DFT results

tetragonal AlW6Nb (P4/mmm), +2.4% (001) biaxial strain | TM | density of electronic states g(E) within roughly 0.2 eV on either side of the Fermi level: 0.789 states/eV per atom
tetragonal LaCd5Sr4 (P4/mmm) | SOGGA | density of electronic states g(E) within roughly 0.2 eV on either side of the Fermi level: 0.756 states/eV per atom
hexagonal GaFe6Ge (P-6m2) | DFT-r2SCAN | density of electronic states g(E) within roughly 0.2 eV on either side of the Fermi level: 0.541 states/eV per atom | spin polarization near EF: -27.81 % | highest spin magnetic moment among all atomic sites: 2.622 μ_B
Zr3S3Se2Te (Cm), -1.5% biaxial strain in the (001) plane | rev-vdW-DF2 | density of electronic states g(E) within roughly 0.2 eV on either side of the Fermi level: 0.184 states/eV per atom | E_strained − E_unstrained: 4.267 meV/atom | mean in-plane stress σ∥ (positive = tensile): -1.739 GPa
tetragonal Zn2Pt5Nb (I4/mmm), -1% (001) biaxial strain | MS-PBEl | density of electronic states g(E) within roughly 0.2 eV on either side of the Fermi level: 0.398 states/eV per atom
orthorhombic ordered HgSi0.25Ge0.75 (Pmm2) | vdW-DF-cx | density of electronic states g(E) within roughly 0.2 eV on either side of the Fermi level: 0.522 states/eV per atom
orthorhombic AlHfGe (Cmcm), +1.5% (001) biaxial strain | LDA (VWN) | density of electronic states g(E) within roughly 0.2 eV on either side of the Fermi level: 0.423 states/eV per atom
tetragonal Sn3PdP4 (I-42m) | SG4 | density of electronic states g(E) within roughly 0.2 eV on either side of the Fermi level: 0.086 states/eV per atom
ZnTi2N MAX phase, +2% (0001) biaxial strain | DFT (LDA) | density of electronic states g(E) within roughly 0.2 eV on either side of the Fermi level: 0.499 states/eV per atom
Zr2S (P63/mmc) | DFT-HSE06 | density of electronic states g(E) within roughly 0.2 eV on either side of the Fermi level: 0.305 states/eV per atom
Pu2O2Se (P-3m1) | DFT-r2SCAN (remark: doubtful) | density of electronic states g(E) within roughly 0.2 eV on either side of the Fermi level: 0.635 states/eV per atom | spin polarization near EF: 100 %
tetragonal FeMn3Y2Si4 (P-4m2), [001], [110] shear strain component = +3% | DFT-PBEsol | density of electronic states g(E) within roughly 0.2 eV on either side of the Fermi level: 0.496 states/eV per atom | spin polarization near EF: -10.16 % | highest spin magnetic moment among all atomic sites: 1.965 μ_B | E_strained − E_unstrained: 3.981 meV/atom | tangential stress: 2.867 GPa
cubic SnLu3C (Pm-3m) | DFT (LDA) | density of electronic states g(E) within roughly 0.2 eV on either side of the Fermi level: 0.372 states/eV per atom
monoclinic nickel monogermanide (C2/m) | SCAN | density of electronic states g(E) within roughly 0.2 eV on either side of the Fermi level: 0.371 states/eV per atom | avg. Fermi velocity vF: 5.986 10⁵ m/s
Ba2PtCu (R3m), -2.25% biaxial strain in the (0001) plane | DFT (LDA) | density of electronic states g(E) within roughly 0.2 eV on either side of the Fermi level: 0.987 states/eV per atom | avg. Fermi velocity vF: 2.699 10⁵ m/s | E_strained − E_unstrained: 8.962 meV/atom | mean in-plane stress σ∥ (positive = tensile): -1.922 GPa
A15 V3Ge, uniaxial strain ∥ [110]: +1.5%, transverse dimensions constant | DFT-HSE06 (remark: doubtful: the cells may differ in a second way, such as a distortion that only some of them made, so their differences needn't come from the stated change) | density of electronic states g(E) within roughly 0.2 eV on either side of the Fermi level: 0.859 states/eV per atom | E_strained − E_unstrained: 1.531 meV/atom | uniaxial tensile stress (negative in compression): 3.974 GPa
Al2Ti5C3 MAX phase, +2% equibiaxial strain in (11-20), other strain components zero | DFT-HSE06 | density of electronic states g(E) within roughly 0.2 eV on either side of the Fermi level: 0.237 states/eV per atom
V5RhGa2 (P-4m2) | MS2 | density of electronic states g(E) within roughly 0.2 eV on either side of the Fermi level: 0.573 states/eV per atom
tetragonal CoTa (P4/mmm) | OFR2 | density of electronic states g(E) within roughly 0.2 eV on either side of the Fermi level: 0.993 states/eV per atom | avg. Fermi velocity vF: 4.354 10⁵ m/s
orthorhombic SnGa3Y4 (Pmm2) | DFT-r2SCAN | density of electronic states g(E) within roughly 0.2 eV on either side of the Fermi level: 0.682 states/eV per atom
Mg4RhCd2Ag (R-3m) | optB88-vdW | density of electronic states g(E) within roughly 0.2 eV on either side of the Fermi level: 0.344 states/eV per atom
monoclinic ordered TiSi0.75Ge0.25 (P2/m), uniaxial strain ∥ [100]: +4.5%, transverse dimensions constant | DFT (LDA) | density of electronic states g(E) within roughly 0.2 eV on either side of the Fermi level: 0.642 states/eV per atom
orthorhombic Cu4Ag3Rh (Pmm2) | DFT-r2SCAN | density of electronic states g(E) within roughly 0.2 eV on either side of the Fermi level: 0.439 states/eV per atom
monoclinic ZnGa2Ni6 (C2/m) | r2SCAN+rVV10 | density of electronic states g(E) within roughly 0.2 eV on either side of the Fermi level: 0.865 states/eV per atom